{"formula": "Rh2O3(II)-type Fe2O3", "xc": "r2SCAN+U", "slope of ω(P) for the highest-energy phonon [cm-1/GPa]": 4.0, "Grüneisen parameter of the highest-frequency mode": 1.30, "minimum phonon Gruneisen parameter with a low-frequency cutoff of 50 cm-1": -0.2, "B0 [GPa]": 215, "observed": "Fe2O3 (R-3c): bulk modulus = 227 GPa"}
{"formula": "Zn3WN4", "sg": "Pmn2_1", "xc": "r2SCAN", "RMS atomic displacement (N, a axis, 298 K) [Å]": 0.073, "root-mean-square displacement of nitrogen atoms along b at 298 K [Å]": 0.073, "square root of the c-axis mean-square displacement (MSD) of N at 298 K [Å]": 0.074}
{"formula": "Ba2SrIn2O6", "sg": "I4/mmm", "xc": "r2SCAN", "phonon cutoff frequency [1/cm]": 669, "frequency of the uppermost LO branch as q → 0 [1/cm]": 635, "average phonon frequency ⟨ω⟩ [1/cm]": 244, "Debye temperature θD from the average phonon frequency [K]": 468, "largest gap in the phonon spectrum [1/cm]": 0, "zero-point energy [meV atom⁻¹]": 45.4}
{"formula": "Ca3BN3", "sg": "P4/mmm", "case": "n-type carriers", "xc": "r2SCAN + spin-orbit coupling", "remark": "The undoped crystal's own electrons and holes change the coefficient by 10 μV/K or more up to 10¹⁸ per cm³ at 900 K, and the second set's often at heavier doping and lower temperature too. Those values hang on the gap, and on giving electrons and holes the same relaxation time. r2SCAN usually makes a gap too narrow. HSE06 gives these bands a gap of 1.32 eV", "max. power factor/τ (Seebeck magnitude ≥ 100 μV/K, T = 300 K) [×10¹⁰ W/(m K² s)]": 2.6, "max. power factor/τ (Seebeck magnitude ≥ 100 μV/K, T = 600 K) [×10¹⁰ W/(m K² s)]": 9.1}
{"formula": "LiPb2B5O10", "sg": "P2_1/m", "xc": "r2SCAN", "Fröhlich α (electrons)": 4.59, "polaron binding energy for electrons [meV]": 180, "polaron mass for electrons [m_e]": 2.3, "Fröhlich polaron coupling constant for holes": 8.52, "mean LO phonon frequency ωLO [meV]": 37}
{"formula": "Li2PO2N", "sg": "Cmc2_1", "case": "300 K", "xc": "r2SCAN", "phonon frequency below which 50% of the heat is carried [1/cm]": 103, "phonon frequency below which 90% of the heat is carried [1/cm]": 267}
{"formula": "CuZnGaSe3", "sg": "Cm", "case": "n-type carriers", "xc": "HSE06 + spin-orbit coupling", "Seebeck coefficient at 900 K and a carrier concentration of 1e+18 cm⁻³ [uV/K]": -384, "Seebeck coefficient at 900 K and a carrier concentration of 1e+19 cm⁻³ [uV/K]": -201, "Seebeck coefficient at 900 K and a carrier concentration of 1e+20 cm⁻³ [uV/K]": -98}
{"formula": "SrAg2GeS4", "sg": "I222", "xc": "r2SCAN", "remark": "without LO-TO splitting", "highest phonon wavenumber at q = 0 (without LO–TO splitting) [1/cm]": 389}
{"formula": "La4O4Se2S", "sg": "Amm2", "case": "at 300 K", "xc": "r2SCAN", "phonon thermal conductivity along the a axis [W/mK]": 4.0, "b-axis lattice thermal conductivity [W/mK]": 5.6, "LTC along the c-axis [W/mK]": 2.2}
{"formula": "HfTa(PO4)3", "sg": "R3c", "xc": "r2SCAN", "remark": "signs depend on the cell's orientation", "ionic part of the EO coefficient r33 [pm/V]": 0.72, "ionic part of the EO coefficient r22 [pm/V]": -0.30, "ionic part of the EO coefficient r13 [pm/V]": -0.27, "ionic part of the EO coefficient r51 [pm/V]": 0.11}
{"formula": "YAgBi2S5", "sg": "Cmc2_1", "xc": "r2SCAN+rVV10 and r2SCAN", "stiffness coefficient c44 [GPa]": 20.0, "stiffness coefficient c55 [GPa]": 3.8, "stiffness coefficient c66 [GPa]": 9.0}
{"formula": "Pr3WO6(BO3)", "sg": "P6_3", "xc": "r2SCAN", "remark": "without LO-TO splitting", "highest phonon wavenumber at q = 0 (without LO–TO splitting) [1/cm]": 1307}